According to HSE06, monoclinic Sr2Mn2SnO8(110) surface (C2/m) (slab thickness = 10.4 Å) has a mean nearest-neighbour distance of 1.945 Å, a geometric slab thickness excluding atomic radii of 8.752 Å and a minimum nearest-neighbour distance of 1.686 Å.
At the PBEsol level, Sn substituting for Ga in LiAgGa2S4 (I-42m) (1 in 8) (remark: doubtful) shows a total magnetic moment per cell of 0.109 Bohr magnetons and a maximum local spin moment of 0.024 Bohr magnetons.
At the HSE06 level, a (010) film of Ir2Pt (about 12 Å thick) shows a theoretical band gap of 0.00 eV.
According to rev-vdW-DF2, hexagonal V2W3N5 (P-6m2) has a N(E) within ~0.4 eV of E_F of 0.396 states/eV per atom.
At the HSE06 level, monoclinic GaAl3N2P2 (Cm) shows a theoretical direct gap E_g,dir of 0.212 eV.
At the HSE06 level, the neutral point defect V_N in pyrite-type SnN2 (24 atoms/cell) (remark: doubtful: a missing or small moment may come from starting with too little spin, or none) shows a theoretical widest DOS gap near the Fermi level E_F of 0.837 eV, a theoretical E_gap (HOMO-LUMO) of 0.000 eV, a total magnetic moment per cell of 0.000 Bohr magnetons and a maximum local spin moment of 0.000 Bohr magnetons.
At the HSE06 level, P substituting for N in Sc2TiSnN (P4/mmm) (1 in 6) shows an energy of substitution of 2.00 eV.
According to PBEsol+DMFT, tetragonal Hf2MnRh(110) surface (P4/mmm) (slab thickness = 6.7 Å) has a theoretical band gap of 0.00 eV.
At the vdW-DF3-opt2 level, monoclinic Au3Sn2Ge2(001) surface (C2/m) (slab thickness = 18.7 Å) (remark: doubtful: it includes the strain energy of another functional's geometry) shows a surface energy of 0.98 J m⁻².
According to HSE06, the neutral point defect Al_In in trigonal InGa2Al3P6 (P3m1) (48 atoms/cell) has a theoretical widest DOS gap near the Fermi level E_F of 2.173 eV and a theoretical E_gap (HOMO-LUMO) of 2.173 eV.
At the HSE06 level, the point defect Ni_Au in trigonal Au2Zn3 (P-3m1) (substitution level 1/18) shows an energy of substitution of 0.40 eV.
At the HISS level, a (010)-oriented surface of monoclinic Si (elemental silicon) (P21/m) (11.5 Å film with H-terminated surfaces) shows an electron affinity of 3.10 eV.